DFT results

compound; case; theory; remark; result
clean (110) facet of W; inhibitor layer of butanoic acid (bound by nPrCOOH → C4H7O* + O* + ½ H2), 1.48 nm² cell, 0.7 molecules per nm²; r²SCAN+rVV10; the first product reacted further; work function 4.57 eV
fully strained (unrelaxed in-plane) epitaxial Co layer on Cu(111); 3 monolayers; r²SCAN+rVV10; -; "work function 5.11 eV; shortest distance from the first layer to substrate Cu 2.53 Å; Bader charge per atom of the first layer 0.04 e; magnitude of the top layer's Hirshfeld spin moment per atom 1.86 μB; top layer's d-band centre relative to the Fermi level -1.76 eV"
single-atom Ru on a suspended graphene sheet with a 4O-substituted divacancy rim; where it lands, in a periodic sheet of 70 atoms; r²SCAN+rVV10; -; work function (on the atom's side) 4.05 eV
initially clean Al(111) after adsorption of 1.2 O atoms per nm²; 0.83 nm² cell; rev-vdW-DF2//r²SCAN+rVV10; r2SCAN+rVV10 missed its lab check on level shifts; "work function 4.21 eV; change in work function from the unmodified surface -0.03 eV"